DFT results

* single Si adatom on 4H-SiC(0001), with one H on each top Si atom: r²SCAN+rVV10 dTS(ad–H), shortest, lowest-barrier hop 1.65 Å, Δz from the clean surface's topmost atom, at the saddle point of the hop with the lowest activation energy 0.74 Å, QTAIM (Bader) charge at the saddle point of the lowest-barrier hop 0.66 e, unsigned Hirshfeld spin moment of the adatom in the transition state for the easiest hop 0.00 Bohr magnetons